First-principles data

| compound | symmetry | theory | result | measured |
|---|---|---|---|---|
| Hf2NbSb | I-4 | r2SCAN | density 11.21 g/cm³; energy above competing phases 90 meV/atom; cohesive energy 5.75 eV/atom; states at Fermi level 0.62 per eV per atom | - |
| Ta2N3 | P-4m2 | r2SCAN, from the optical spectrum | plasma energy of the free electrons 4.04 eV | - |
| CsGa3 | I-4m2 | r2SCAN | density 5.45 g/cm³; energy above competing phases -39 meV/atom; cohesive energy 2.53 eV/atom | - |
| TiNbSbO6 | P-1 | r2SCAN | volume 12.3 Å³/atom | - |
| cesium calcium iodide | P63/mmc | r2SCAN+rVV10 | mean electron mass 0.79 m_e | - |
| MgThN2 | P63/mmc | r2SCAN | computed least direct gap 0.89 eV | - |
| PtBe2 | Fm-3m | r2SCAN | energy of formation -0.31 eV/atom | - |
| KLiSe | P63/mmc | r2SCAN+rVV10 | net moment 0.00 μB/atom | - |
| CdIn4I2Br4 | P4/mnc | an optimally tuned hybrid (PBE-based) | tuned share of exact exchange at short range 43.5 %; spread of the Wannier function that it's tuned on 2.67 Å² | - |
| CsAc2CuTeSe3 | Cmcm | r2SCAN | volume 34.7 Å³/atom | - |
| LiAgNb2O6 | Cc | at 0 K, r2SCAN+rVV10 | largest clamped Pockels coefficient r 77.76 pm/V; clamped n³r in the best direction 1073.2 pm/V; largest clamped n³r over the permittivity along the field 10.63 pm/V | - |
| magnesium tetraboride | Pnma | r2SCAN | density 2.52 g/cm³; energy above competing phases -7 meV/atom; cohesive energy 5.47 eV/atom | density = 2.495 g/cm³ (pycnometry) |
| Rh2FeIn | Fm-3m | PBEsol | phonon-limited resistivity at 300 K along the best direction 7.14 μΩ cm; mean spin polarisation of a current that phonons alone scatter 96 %; size of the mean spin polarisation of a current that phonons alone scatter 96 %; largest spin polarisation along any direction of a current that phonons alone scatter 96 % | - |
| Cs2Se3S2 | Cmc21 | r2SCAN+rVV10 | energy above competing phases 32 meV/atom | - |
| NaPdH2 | P4/mmm | anisotropic Eliashberg theory in PBEsol | superconducting temperature by anisotropic Eliashberg theory 0.1 K | - |
| CuS | R-3m | r2SCAN+rVV10 | density 4.66 g/cm³; energy above competing phases 113 meV/atom; cohesive energy 3.78 eV/atom; states at Fermi level 0.57 per eV per atom | CuS (P63/mmc): cohesive energy = 668 kJ/mol, or 3.46 eV per atom (heats of formation); CuS (covellite, P63/mmc): density = 4.6 g/cm³ |
| Zr6OsBi2 | P-62m | PBEsol | logarithmic mean energy of the phonons that couple 8.2 meV; London penetration depth without defects 93 nm; coherence length without defects 30 nm; spread of the superconducting gap over the Fermi surface 48 %; product of λ and the phonons' mean square energy 141 meV² | - |
| ordered Cs0.5Rb0.5O | Pmmn | r2SCAN | energy of formation -1.12 eV/atom | - |
| copper iron selenide | I-42d | r2SCAN | density 5.46 g/cm³; cohesive energy 3.76 eV/atom | density = 5.45 g/cm³ (eskebornite, X-ray density) |
| Ca4Rh3H12 | Im-3m | isotropic Eliashberg theory in r2SCAN | superconducting temperature by isotropic Eliashberg theory 0.0 K | - |
| ordered Ti2Ge0.5Si0.5N | P-6m2 | r2SCAN | net moment 0.00 μB/atom | - |
| NbWB2 | Amm2 | r2SCAN | volume 10.8 Å³/atom | - |
| CaAl2SiO6 | P21/c | r2SCAN | energy of formation -3.29 eV/atom | CaAl2SiO6 (Ca-Al pyroxene, C2/c): formation enthalpy = -3279 kJ/mol (298 K) |
| Ba2OTe | P4/nmm | r2SCAN with independent particles and HSE06's gap, at long wavelengths | long-wave birefringence by independent particles 0.053; long-wave refractive index by independent particles 2.19 | - |